formula  space group  theory  mixing enthalpy with respect to P4/nmm LiSrAs and P4/nmm AgSrAs [meV atom⁻¹]
Li3AgSr4As4  I-42m  DFT-r2SCAN  -6.428
LiAgSr2As2  P-4m2  DFT-r2SCAN  -15.59